Computed values

r2SCAN gives tetragonal NdCuSb2 (P4/nmm, No. 129) a root mean square electron velocity on the Fermi surface of 0.85 ×10⁶ m/s, a ħω_ln of 9.4 meV, an Allen–Dynes root-mean-square phonon frequency ω2 of 12 meV, a λ⟨(ħω)²⟩ of 64 meV², an energy below which phonons contribute 50% of the EPC constant λ of 12 meV and a highest phonon energy ħω_max of 22 meV.
r²SCAN + SOC gives holes in SrCa4Se5 (C2/m) a S (600 K, doping 1e+18 cm⁻³) of 583 μV/K, a S (600 K, doping 1e+19 cm⁻³) of 386 μV/K, a S (600 K, doping 1e+20 cm⁻³) of 198 μV/K and a S (600 K, doping 1e+21 cm⁻³) of 66 μV/K.
r²SCAN + SOC predicts that monoclinic ordered AgTe0.5S1.5 (Cc, No. 9) has an electrical conductivity per relaxation time σ/τ of the undoped material at 900 K of 0.00092 ×10¹⁸ per Ω m s.
r2SCAN predicts that orthorhombic ZnAlF5·2H2O (Imma, No. 74) has a gravimetric heat capacity at constant volume (298 K) of 0.951 J g⁻¹ K⁻¹.
r2SCAN predicts that trigonal ordered Ga0.5Al0.5N (P3m1, No. 156) has an average volume per atom of 10.9 Å^3/atom.
r2SCAN gives melilite-type La2Be2GeO7 (300 K) a median mean free path (MFP) of heat-conducting phonons of 86 nm, a median phonon group velocity (heat-carrying modes) of 3.4 km s⁻¹ and a median heat-carrier lifetime of 21 ps.
HSE06 + SOC predicts that holes in CuInTiS4 (Imma) has a (PF/τ)_max (300 K, abs(S) ≥ 100 μV/K) of 14 ×10¹⁰ W/(m K² s).
r²SCAN+U predicts that Li2CrCl4 (C2/c) has an E_form of -1.76 eV/atom.